Formula  Space group  System  Theory  Result
Zn2GaMg  Pmma  +2% uniaxial strain along [001]  DFT-HSE06  density of states N(E) averaged over approximately EF ± 0.2 eV 0.278 states/eV per atom; strain energy per atom 2.237 meV/atom; stress along the uniaxial loading direction (positive for tension) 2.079 GPa
Ba2IrO4  I4/mmm, No. 139  -2% biaxial strain parallel to (001)  PET-OMat-S (machine-learned potential)  mean atomic volume 15.5 Å^3/atom